compound, symmetry, theory, remark, energy of mixing from ScNbGe and ScNbSn in the P4/nmm structure [meV/atom]
tetragonal Sc4Nb4Sn3Ge, No. 107, HISS+SOC, doubtful: the cell and its end members may not have kept one structure, 16.65